Crystal	System	Functional	Remark	Removal energy (at the easiest site found, with any ligands taken from the surface) [eV]
H-passivated Si(111) (one H per top Si atom) in which 5.2 H/nm² have been swapped for I	removal of one surface atom as SiI2(g), surface area of 1.15 nm² per cell	rev-vdW-DF2//r2SCAN+rVV10	not checked against measurements; an upper bound	5.28